CoCr3Te8 (C2/m) | r2SCAN+rVV10 | electrons per atom (filled shells, Co 3d): 7.9 | band centre from the Fermi level (filled shells, Co 3d): -1.55 eV | electrons per atom (filled shells, Cr 3d): 5.0 | band centre from the Fermi level (filled shells, Cr 3d): -1.90 eV | electrons per atom (filled shells, Te 5s): 1.8 | band centre from the Fermi level (filled shells, Te 5s): -11.07 eV
ZnPd$_{8}$Sb$_{2}$ (Immm) | r2SCAN | electrons per atom (filled shells, Sb 5p): 3.2 | band centre from the Fermi level (filled shells, Sb 5p): -4.69 eV
PtPd$_{2}$Si (Fmmm) | r2SCAN | electrons per atom (filled shells, Pd 4d): 9.3 | band centre from the Fermi level (filled shells, Pd 4d): -3.33 eV | electrons per atom (filled shells, Pt 5d): 9.0 | band centre from the Fermi level (filled shells, Pt 5d): -3.73 eV | electrons per atom (filled shells, Si 3p): 2.6 | band centre from the Fermi level (filled shells, Si 3p): -5.11 eV
Li2TlInS4 (I-4) | r2SCAN | electrons per atom (filled shells, Tl 6s): 1.1 | band centre from the valence band top (filled shells, Tl 6s): -6.00 eV | electrons per atom (filled shells, Tl 6p): 1.5 | electrons per atom (filled shells, In 5s): 0.9 | band centre from the valence band top (filled shells, In 5s): -5.63 eV | electrons per atom (filled shells, In 5p): 1.5
C$_{14}$H$_{24}$Cu$_{2}$O$_{18}$ (P$\bar{1}$) | r2SCAN+rVV10 | electrons per atom (filled shells, O 2p): 4.9 | band centre from the valence band top (filled shells, O 2p): -4.18 eV
ScIrPdIn (F-43m) | r2SCAN | electrons per atom (filled shells, Sc 3d): 1.8 | band centre from the Fermi level (filled shells, Sc 3d): -2.78 eV | electrons per atom (filled shells, Ir 5d): 8.2 | band centre from the Fermi level (filled shells, Ir 5d): -2.59 eV | electrons per atom (filled shells, Pd 4d): 9.3 | band centre from the Fermi level (filled shells, Pd 4d): -3.52 eV
In2UBr4Cl2 (C2/m) | r2SCAN+U | electrons per atom (filled shells, In 5s): 1.9 | band centre from the valence band top (filled shells, In 5s): -2.12 eV | electrons per atom (filled shells, In 5p): 0.7 | electrons per atom (filled shells, U 6d): 2.2 | electrons per atom (filled shells, U 5f): 2.8 | band centre from the valence band top (filled shells, U 5f): -0.78 eV
Ac$_{2}$LiSbO$_{6}$ (C2/m) | r2SCAN | electrons per atom (filled shells, Ac 6d): 1.1 | band centre from the valence band top (filled shells, Ac 6d): -2.20 eV | electrons per atom (filled shells, Ac 5f): 0.4 | band centre from the valence band top (filled shells, Ac 5f): -1.91 eV | electrons per atom (filled shells, Sb 5s): 0.6 | band centre from the valence band top (filled shells, Sb 5s): -7.18 eV
La2Ni4CuSb3 (P-4m2) | r2SCAN | electrons per atom (filled shells, Cu 3d): 9.8 | band centre from the Fermi level (filled shells, Cu 3d): -2.74 eV | electrons per atom (filled shells, Sb 5s): 1.5 | band centre from the Fermi level (filled shells, Sb 5s): -10.15 eV | electrons per atom (filled shells, Sb 5p): 3.6 | band centre from the Fermi level (filled shells, Sb 5p): -3.63 eV
Ba$_{5}$B$_{3}$O$_{9}$Cl (C222$_{1}$) | r2SCAN | electrons per atom (filled shells, Cl 3p): 5.8 | band centre from the valence band top (filled shells, Cl 3p): -2.66 eV
CuPbTe$_{2}$O$_{7}$ (Pbcm) | r2SCAN+U | electrons per atom (filled shells, Pb 6s): 1.9 | band centre from the valence band top (filled shells, Pb 6s): -5.32 eV | electrons per atom (filled shells, Pb 6p): 0.8 | band centre from the valence band top (filled shells, Pb 6p): -2.87 eV | electrons per atom (filled shells, Cu 3d): 9.2 | band centre from the valence band top (filled shells, Cu 3d): -3.11 eV
ReLiO$_{2}$F$_{4}$ (P$\bar{4}$2$_{1}$m) | r2SCAN+rVV10 | electrons per atom (filled shells, Re 5d): 3.7 | band centre from the valence band top (filled shells, Re 5d): -4.45 eV | electrons per atom (filled shells, O 2p): 4.4 | band centre from the valence band top (filled shells, O 2p): -1.78 eV | electrons per atom (filled shells, F 2p): 5.6 | band centre from the valence band top (filled shells, F 2p): -2.50 eV
GdFe2Ge2 (I4/mmm, no. 139) | r2SCAN | electrons per atom (filled shells, Gd 5d): 2.3 | band centre from the Fermi level (filled shells, Gd 5d): -2.80 eV | electrons per atom (filled shells, Gd 4f): 7.1 | band centre from the Fermi level (filled shells, Gd 4f): -5.16 eV | electrons per atom (filled shells, Fe 3d): 6.7 | band centre from the Fermi level (filled shells, Fe 3d): -2.68 eV
ZnPt$_{4}$La$_{2}$Ge$_{3}$ (P$\bar{4}$m2) | r2SCAN | electrons per atom (filled shells, Zn 3d): 10 | band centre from the Fermi level (filled shells, Zn 3d): -7.53 eV | electrons per atom (filled shells, Ge 4s): 1.4 | band centre from the Fermi level (filled shells, Ge 4s): -9.25 eV | electrons per atom (filled shells, Ge 4p): 2.9 | band centre from the Fermi level (filled shells, Ge 4p): -3.72 eV
MnMo$_{4}$Nb$_{5}$ (P4/mmm) | r2SCAN | electrons per atom (filled shells, Nb 4d): 4.2 | band centre from the Fermi level (filled shells, Nb 4d): -2.15 eV | electrons per atom (filled shells, Mo 4d): 5.3 | band centre from the Fermi level (filled shells, Mo 4d): -2.04 eV | electrons per atom (filled shells, Mn 3d): 5.7 | band centre from the Fermi level (filled shells, Mn 3d): -2.16 eV
BiK$_{2}$Rb (Fm$\bar{3}$m) | r2SCAN+rVV10 | electrons per atom (filled shells, Bi 6p): 4.8 | band centre from the valence band top (filled shells, Bi 6p): -0.39 eV
MgFe$_{4}$P$_{4}$O$_{16}$ (P$\bar{1}$) | r2SCAN+U | electrons per atom (filled shells, Fe 3d): 5.9 | band centre from the valence band top (filled shells, Fe 3d): -5.33 eV | electrons per atom (filled shells, P 3p): 1.0 | band centre from the valence band top (filled shells, P 3p): -7.09 eV | electrons per atom (filled shells, O 2p): 5.1 | band centre from the valence band top (filled shells, O 2p): -4.94 eV
LiErO2 (P21/c) | r2SCAN | electrons per atom (filled shells, Er 5d): 1.3 | band centre from the valence band top (filled shells, Er 5d): -2.08 eV | electrons per atom (filled shells, O 2p): 5.0 | band centre from the valence band top (filled shells, O 2p): -1.45 eV
Np$_{2}$CdF$_{11}$ (Ibam) | r2SCAN+U | electrons per atom (filled shells, F 2p): 5.5 | band centre from the Fermi level (filled shells, F 2p): -4.02 eV
Pd$_{3}$Mo (R$\bar{3}$m) | r2SCAN | electrons per atom (filled shells, Mo 4d): 5.1 | band centre from the Fermi level (filled shells, Mo 4d): -2.81 eV | electrons per atom (filled shells, Pd 4d): 9.3 | band centre from the Fermi level (filled shells, Pd 4d): -2.98 eV
CrMoNb$_{6}$ (I4/mmm) | r2SCAN | electrons per atom (filled shells, Nb 4d): 4.2 | band centre from the Fermi level (filled shells, Nb 4d): -1.85 eV | electrons per atom (filled shells, Mo 4d): 5.3 | band centre from the Fermi level (filled shells, Mo 4d): -2.01 eV | electrons per atom (filled shells, Cr 3d): 5.0 | band centre from the Fermi level (filled shells, Cr 3d): -1.72 eV
C$_{22}$H$_{24}$Cd$_{2}$N$_{6}$O$_{14}$ (P$\bar{1}$) | r2SCAN+rVV10 | electrons per atom (filled shells, C 2p): 2.6 | band centre from the valence band top (filled shells, C 2p): -5.29 eV | electrons per atom (filled shells, O 2p): 4.8 | band centre from the valence band top (filled shells, O 2p): -3.71 eV
TlNaSO$_{4}$ (P31c) | r2SCAN | electrons per atom (filled shells, O 2p): 4.9 | band centre from the valence band top (filled shells, O 2p): -2.57 eV
CrPSe$_{3}$S (C2/m) | r2SCAN+rVV10 | electrons per atom (filled shells, Cr 3d): 4.7 | band centre from the valence band top (filled shells, Cr 3d): -2.32 eV | electrons per atom (filled shells, P 3p): 2.9 | electrons per atom (filled shells, Se 4p): 4.4 | band centre from the valence band top (filled shells, Se 4p): -2.77 eV | electrons per atom (filled shells, S 3p): 4.4